DFT results

Task: estimate the DFT (r2SCAN) result for GaAs (F-43m) with Ti on 3.12% of the Ga sites (6.9×10²⁰ cm⁻³) (periodic array of neutral dopants, at the undoped r2SCAN lattice, site symmetry -42m, no spin-orbit coupling) (remark: not checked against measurements; another form is close in energy, and other methods may prefer it; one dopant per cell can't show mixed charge states).
Answer: number of free carriers per dopant in the host's bands 0.00

Task: estimate the hybrid DFT (HSE06) result for a manganese atom occupying a gallium lattice site paired with an interstitial hydrogen atom in wurtzite gallium nitride (space group P6$_3$mc) (charge +1, spin 2, about Cs symmetry, nucleus: Ga with 4 N at 1.94 to 1.97 Å, 3.34 Å from the atom with the most spin, mean of 2 alike).
Answer: quadrupole coupling eQVzz/h of ⁶⁹Ga 7.23 MHz, field-gradient asymmetry η 0.53, net spin on the atom (in its Voronoi cell) 0.009 electrons, net s spin on the atom (in its PAW sphere) 0.004 electrons and net p spin on the atom (in its PAW sphere) 0.006 electrons

Q: What does HSE06//r2SCAN+rVV10 give for the reaction HI(g) → I(surface) + 1/2 H2(g) on I-covered Si(111) at 10.4 I atoms/nm², starting from the clean (2×2) reconstruction with adatoms and rest atoms (surface unit cell of 1.53 nm²) (remark: r2SCAN+rVV10 missed its lab check on metals; a rebuilt layer, which a real surface needn't reach)?
A: The mean reaction energy (from zero up to this coverage) is -0.97 eV.

Task: estimate the HSE06 on r2SCAN geometries result for B on Si's site at the C core of the basal 90° Shockley partial in SiC (space group P63mc) (4H polytype, Burgers vector 1/3⟨1-100⟩, line along ⟨11-20⟩, glide plane (0001), core structure: glide set, with the single-period reconstruction, one defect per 12.3 Å of line) (remark: not checked against measurements).
Answer: most stable charge state (at the core, Fermi level at mid-gap) -1 e, most stable charge state (in the bulk, Fermi level at mid-gap) -1 e, transition level above the bulk valence band (+1/0, at the core) 0.89 eV, transition level above the bulk valence band (0/-1, at the core) 1.28 eV and transition level above the bulk valence band (0/-1, in the bulk) 0.15 eV